Calculated properties

## reaction Mo(C6H6)2* → Mo(cyclo[CCHCHCHCHCH])(C6H6)* + H* on Mo(321) precovered with 10.8 H per nm², 1.67 nm² surface supercell
harmonic transition-state theory on r2SCAN+rVV10//rev-vdW-DF2 results
remark: the same calculation in rev-vdW-DF2 missed its lab check on clean surfaces' barriers; an adsorbate's ring lies on the surface, and has nearly left its metal; may be too fast, as any rise to the separated fragments isn't counted
log₁₀ of the forward rate constant kf (s⁻¹) at 200 °C: 7.8
log₁₀ of the forward rate constant kf (s⁻¹) at 300 °C: 8.6
log₁₀ of the forward rate constant kf (s⁻¹) at 400 °C: 9.3

## reaction HCOOH* → CHOH* + O* on Ir(211) precovered with 1.6 hfac per nm², 1.82 nm² cell, hfac: hexafluoroacetylacetonate
harmonic transition-state theory on r2SCAN+rVV10//rev-vdW-DF2 results
remark: the same calculation in rev-vdW-DF2 missed its lab check on clean surfaces' barriers
log₁₀ of the forward rate constant kf (s⁻¹) at 200 °C: 1.6
log₁₀ of the forward rate constant kf (s⁻¹) at 300 °C: 3.4
log₁₀ of the forward rate constant kf (s⁻¹) at 400 °C: 4.7
log10 of the backward rate constant in site⁻¹ s⁻¹ at 300 °C and unit coverages: 2.8